SiO2 on Si0.5Ge0.5(001) strained to the silicon lattice, Si dangling bond (backed by two Si and one Ge, a centre of the Pb family) with P in place of the Si near the interface, 0.9 angstroms inside the Si0.5Ge0.5 from interface 1 by r2SCAN meta-GGA (remark: one site in one model; shallow levels aren't counted) => sole stable charge state within the Si0.5Ge0.5 band gap 0.00 e